* Ta2Tl2CS2 (R-3m), wavelength: 633, thickness: 10: r²SCAN, for the best-conducting or the mean polarisation (remark: above a zero of ε1 at 3.79 eV that is too damped to count) E_pl of the lowest plasmon mode (best-conducting or average polarization) 18.79 eV
* trititanium pentoxide (C2/m), wavelength: 555, thickness: 200: r²SCAN, for the best-conducting or the mean polarisation (remark: above a zero of ε1 at 1.35 eV that is too damped to count) E_pl of the lowest plasmon mode (best-conducting or average polarization) 11.79 eV
* FeSb2Ti4 (I4/mcm): r²SCAN, for the best-conducting or the mean polarisation (remark: above a zero of ε1 at 0.54 eV that is too damped to count) E_pl of the lowest plasmon mode (best-conducting or average polarization) 17.57 eV
* Ca3InO2 (P63/mmc): r²SCAN, for the best-conducting or the mean polarisation (remark: above a zero of ε1 at 1.05 eV that is too damped to count) E_pl of the lowest plasmon mode (best-conducting or average polarization) 12.30 eV
* Ca3IrLa (P4/mmm): r²SCAN, for the best-conducting or the mean polarisation (remark: above a zero of ε1 at 0.60 eV that is too damped to count) E_pl of the lowest plasmon mode (best-conducting or average polarization) 10.82 eV
* CaO12Ta6 (Imm2): r²SCAN, for the best-conducting or the mean polarisation (remark: above a zero of ε1 at 0.90 eV that is too damped to count) E_pl of the lowest plasmon mode (best-conducting or average polarization) 12.71 eV
* orthorhombic CaO3V: r²SCAN, for the best-conducting or the mean polarisation E_pl of the lowest plasmon mode (best-conducting or average polarization) 1.28 eV
* AlGePd (Amm2): r²SCAN, for the best-conducting or the mean polarisation (remark: above a zero of ε1 at 0.90 eV that is too damped to count) E_pl of the lowest plasmon mode (best-conducting or average polarization) 16.99 eV
* SrTe4Y3 (Pm-3m): r²SCAN, for the best-conducting or the mean polarisation E_pl of the lowest plasmon mode (best-conducting or average polarization) 2.03 eV
* OsTiW2 (F-43m): r²SCAN, for the best-conducting or the mean polarisation (remark: above a zero of ε1 at 0.49 eV that is too damped to count) E_pl of the lowest plasmon mode (best-conducting or average polarization) 16.20 eV
* AcTiO3 (Pm-3m): r²SCAN, for the best-conducting or the mean polarisation E_pl of the lowest plasmon mode (best-conducting or average polarization) 2.01 eV
* Al3Ni2Si (P-4m2): r²SCAN, for the best-conducting or the mean polarisation (remark: above a zero of ε1 at 2.18 eV that is too damped to count) E_pl of the lowest plasmon mode (best-conducting or average polarization) 17.49 eV
* N7Si2Ti4 (P-3m1): r²SCAN, for the best-conducting or the mean polarisation E_pl of the lowest plasmon mode (best-conducting or average polarization) 1.99 eV
* Br4SbSc4Te (P2/m): r²SCAN, for the best-conducting or the mean polarisation E_pl of the lowest plasmon mode (best-conducting or average polarization) 1.67 eV
* Y2BiThO4 (P4/mmm): r²SCAN, for the best-conducting or the mean polarisation E_pl of the lowest plasmon mode (best-conducting or average polarization) 2.03 eV
* Y9Sn4Se10 (Cmmm): r²SCAN, for the best-conducting or the mean polarisation (remark: above a zero of ε1 at 1.24 eV that is too damped to count) E_pl of the lowest plasmon mode (best-conducting or average polarization) 16.09 eV